First-principles data

HSE06 hybrid DFT run on In5AlP5As in #6 finished: theoretical width of the largest electronic gap close to EF = 1.468 eV, theoretical energy gap between occupied and unoccupied states = 1.468 eV
PBEsol+DMFT run on Zr5FeSb3 in #193, substitutional cobalt on the iron site (Co_{Fe}), 1 in 4 finished: largest long-lived d-shell local moment in the paramagnetic state = 0.900 Bohr magnetons, largest unscreened (instantaneous) d-shell local moment = 1.935 Bohr magnetons
HISS run on BiInNi2O6 in #146 (remark: doubtful: the cells may be in different spin or electronic states, so their differences needn't come from the stated change) finished: D(E) averaged from about 0.4 eV below to about 0.4 eV above EF = 0.251 states/eV per atom
DFT (PBEsol) run on In5Ga2As2Sb5 in #8, substitutional magnesium on the indium site (Mg_{In}) (site 3 of 5), 1 in 15 finished: D(E) averaged from about 0.4 eV below to about 0.4 eV above EF = 0.136 states/eV per atom